Formula  Space group  Theory  Result
Cr(NH₃)₂HP₂O₇·3H₂O  P1̄, no. 2  r2SCAN+U+rVV10 shifted to the HSE06 gap  refractive index in the long-wavelength limit 1.57; high-frequency relative permittivity 2.45; 589 nm refractive index 1.58; birefringence Δn at long wavelengths 0.018; birefringence Δn at 589 nm 0.020; νd 68
CCs₂I₁₈Zr₇  R3̄, no. 148  HSE06 hybrid DFT  calculated band gap 0.32 eV
CsNdNb2O7  P4/mmm  r2SCAN meta-GGA  bulk modulus K 83 GPa
CsTbP4O12  P21  r2SCAN meta-GGA  electron effective mass along a direction 3° from [101] 0.55 m0; electron effective mass along a direction 16° from [101̄] 0.56 m0; electron effective mass along [010] 0.57 m0
BiO₆Sr₂V  Cmc2₁, no. 36  r2SCAN meta-GGA  dNN(V–O) 1.71 Å; dNN(Bi–O) 2.21 Å; dNN(Sr–O) 2.47 Å
Mg₆PdPt₂  P3̄m1, no. 164  r2SCAN meta-GGA  Vzz at the Pd nucleus 1.74 ×10²¹ V/m²; asymmetry parameter of the electric field gradient at Pd 0.00; magnitude of the Pd quadrupole coupling constant 27.8 MHz; highest pure quadrupole resonance frequency of palladium 8.35 MHz
GaI₄Sc  C2/m, no. 12  HSE06 hybrid DFT  calculated smallest direct gap 1.18 eV; calculated electronic band gap Eg with SOC included 1.10 eV; calculated minimum direct band gap with spin-orbit coupling 1.12 eV
C₁₆H₁₄INO  P2₁, no. 4  HSE06 hybrid DFT  calculated smallest direct gap 4.17 eV; calculated electronic band gap Eg with SOC included 4.13 eV; calculated minimum direct band gap with spin-orbit coupling 4.15 eV
C₁₅H₁₇F₂NO₂  P2₁, no. 4  r2SCAN+rVV10 shifted to the HSE06 gap  refractive index in the long-wavelength limit 1.70; high-frequency relative permittivity 2.88; 589 nm refractive index 1.74; birefringence Δn at long wavelengths 0.220; birefringence Δn at 589 nm 0.254; νd 24
COY₂  R3̄m, no. 166  r2SCAN meta-GGA  number of electrons in occupied 4d states per Y atom 1.7; DOS-weighted average of E − EF over occupied Y 4d states -2.57 eV; number of electrons in occupied 2p states per C atom 3.4; DOS-weighted average of E − EF over occupied C 2p states -1.05 eV; number of electrons in occupied 2p states per O atom 5.0; DOS-weighted average of E − EF over occupied O 2p states -4.47 eV
Au₂O₄Sc  C2/c, no. 15  r2SCAN meta-GGA  stiffness coefficient c44 23.5 GPa; stiffness coefficient c55 64.9 GPa; stiffness coefficient c66 62.9 GPa; stiffness coefficient c15 -30.1 GPa; stiffness coefficient c25 3.1 GPa; stiffness coefficient c35 3.3 GPa
Au₄Ba₂SnZn₃  P4̄m2, no. 115  r2SCAN meta-GGA  width of the energy range where the principal components of Re ε differ in sign 0.00 eV; average imaginary part of the interband relative permittivity (800–2500 nm) 45